Within HSE, Pb2Sn2TiTa11 (space group C2, monoclinic) is found to have a density of electronic states g(E) within roughly 0.4 eV on either side of the Fermi level of 0.749 states/eV per atom.